Calculated properties

According to vdW-DF-cx, SrGeN$_2$ in I$\bar{4}$2d has a computed bandgap of 2.8 eV.

At the sX-LDA level, the (10-10) surface of Be3ZnCd2Se3Te3 in P31m (6.1 Å film) shows a computed bandgap of 2.6 eV.